1. h-BN, Al_B–B_N, at the measured lattice, charge +2, atom: B with 3 N at 1.53 to 1.67 Å and 1 Al at 2.11 Å, part of the defect: PBEsol ΔSCF on r2SCAN geometries (remark: such values missed their lab check, which had only other elements) B 1s core-level shift relative to the perfect crystal 2.21 eV
2. bare NiSi(010), in the setting Pnma, whose b is the shortest axis, B atom (bonded to 3 C, and to Si and Ni of the surface) of intact adsorbed BMe3, coverage 0.89 per nm²: RPBE ΔSCF on r2SCAN+rVV10 geometries (remark: not checked against measurements; the thin slab distorts; the surface is metastable, as it has a lower form) core-level B 1s binding-energy shift (relative to B bonded to 3 C in gaseous BMe3, after adding the adsorbate-free surface's work function) -2.10 eV
3. fluorine-passivated Si(111) surface with one F per outermost Si atom, B atom (in BCl2; bonded to 2 Cl, and to F of the surface) of reacted BCl3 (split into BCl2F (with F from the slab, with no bond to the surface) and Cl (on Si)), coverage 0.87 per nm²: HSE06 ΔSCF on r2SCAN+rVV10 geometries (remark: not checked against measurements; an idealized termination; other products may be lower) boron 1s core-electron binding energy shift (ΔCEBE) from B bonded to 3 Cl in gaseous BCl3 -0.09 eV
4. (10-10) surface of AlN with one NH2 group bound to each outermost aluminum atom and one hydrogen atom to each outermost nitrogen atom, B atom (bonded to 3 Cl, and to N of the surface) of intact adsorbed BCl3, coverage 1.08 per nm²: HSE06 ΔSCF on r2SCAN+rVV10 geometries (remark: not checked against measurements) boron 1s core-electron binding energy shift (ΔCEBE) from B bonded to 3 Cl in gaseous BCl3 -3.33 eV